Simulation summary

Compound & Space group & Case & Theory & Calculated energy gap [eV] \\
\hline
tetragonal CaS$_{2}$ (calcium disulfide) & I4/mcm & on the lattice of BaS2 & DD-PBE0 & 2.4 \\